Calculated properties

1. silicon at the Σ11 [1-10](332) symmetrical tilt grain boundary in body-centered cubic tungsten, substitutional at W site, 4.25 solute atoms/nm²: r²SCAN + Landauer transport (remark: this method missed its lab check on pure metals' clean boundaries; may not be converged) segregation-induced change in GB specific resistance -0.41 fΩ m², AR 1.34 fΩ m², average reflection probability R 52.8 %, area-normalized Landauer conductance 0.3955 ×10¹⁵ S/m²
2. fcc Ir Σ3(112)[1-10] symmetric tilt GB with Ta solute, substitutional at Ir site, 5.52 solute atoms/nm²: LAK + Landauer transport (remark: the same calculation in r2SCAN missed its lab check on pure metals' clean boundaries; the solute hardly binds there; the solute's site lies off the boundary plane; may not be converged) segregation-induced change in GB specific resistance 0.355 fΩ m², AR 0.958 fΩ m², average reflection probability R 65.3 %, area-normalized Landauer conductance 0.6818 ×10¹⁵ S/m²